formula & space group & method & result \\
\hline
lithium germanide LiGe & I41/a & r2SCAN & interband ε2 (0.5 eV) 2.3; interband ε2 (0.75 eV) 8.7; interband ε2 (1 eV) 14; interband ε2 (1.25 eV) 28; interband ε2 (1.5 eV) 24; interband ε2 (2 eV) 24 \\
ScPd12In3 & P4/mmm & r2SCAN & interband ε2 (0.5 eV) 88; interband ε2 (0.75 eV) 38; interband ε2 (1 eV) 25; interband ε2 (1.25 eV) 21; interband ε2 (1.5 eV) 26; interband ε2 (2 eV) 32 \\
yttrium nickel phosphide YNi6P4 & P-6m2 & r2SCAN & interband ε2 (0.5 eV) 89; interband ε2 (0.75 eV) 53; interband ε2 (1 eV) 32; interband ε2 (1.25 eV) 22; interband ε2 (1.5 eV) 15; interband ε2 (2 eV) 13 \\
LaZr2Ag intermetallic & P4mm & r2SCAN & interband ε2 (0.5 eV) 66; interband ε2 (0.75 eV) 60; interband ε2 (1 eV) 49; interband ε2 (1.25 eV) 43; interband ε2 (1.5 eV) 36; interband ε2 (2 eV) 23 \\
Mg3Rh4Sn4 intermetallic & Immm & r2SCAN & interband ε2 (0.5 eV) 87; interband ε2 (0.75 eV) 51; interband ε2 (1 eV) 30; interband ε2 (1.25 eV) 26; interband ε2 (1.5 eV) 22; interband ε2 (2 eV) 17 \\
barium indium antimonide BaIn2Sb & P4mm & r2SCAN+rVV10 & interband ε2 (3 eV) 23; interband ε2 (5 eV) 4.9 \\
Pd2InSn2 intermetallic & Pmmn & r2SCAN & interband ε2 (3 eV) 9.8; interband ε2 (5 eV) 7.6 \\
Sr3Pd2Ga9 intermetallic & Immm & r2SCAN & interband ε2 (0.5 eV) 61; interband ε2 (0.75 eV) 51; interband ε2 (1 eV) 44; interband ε2 (1.25 eV) 36; interband ε2 (1.5 eV) 33; interband ε2 (2 eV) 21 \\
TaAg2LaBa2O8 & P4/mmm & r2SCAN & interband ε2 (0.5 eV) 1.1; interband ε2 (0.75 eV) 0.15; interband ε2 (1 eV) 0.01; interband ε2 (1.25 eV) 0.22; interband ε2 (1.5 eV) 1.0; interband ε2 (2 eV) 0.97 \\
La3RhAg2 intermetallic & Cmmm & r2SCAN & interband ε2 (0.5 eV) 68; interband ε2 (0.75 eV) 37; interband ε2 (1 eV) 23; interband ε2 (1.25 eV) 16; interband ε2 (1.5 eV) 14; interband ε2 (2 eV) 16 \\
Ti3Ga2Al & Cmmm & r2SCAN & interband ε2 (0.5 eV) 29; interband ε2 (0.75 eV) 23; interband ε2 (1 eV) 21; interband ε2 (1.25 eV) 20; interband ε2 (1.5 eV) 19; interband ε2 (2 eV) 16 \\
Zr2Pt9Ga & P4/mmm & r2SCAN & interband ε2 (0.5 eV) 19; interband ε2 (0.75 eV) 26; interband ε2 (1 eV) 29; interband ε2 (1.25 eV) 23; interband ε2 (1.5 eV) 34; interband ε2 (2 eV) 35 \\